| compound | system | functional | remark | Et − Ev (+2/0), 4H-SiC [eV] |
|---|---|---|---|---|
| O vacancy near the interface of nitrided SiO2 on 4H-SiC(11-20) | interface 1, depth 4.6 Å into a-SiO₂, 2 silicon neighbors | HISS | one site in one model; the same calculation in HSE06 missed its lab check | 0.29 |